Computed values

r2SCAN shifted to the HSE06 gap gives monoclinic Rb2ReF7 in C2/c a n (E ∥ a, λ = 589 nm) of 1.52, a refractive index along the b axis at 589 nm of 1.56 and a refractive index at 589 nm normal to the ab plane of 1.56.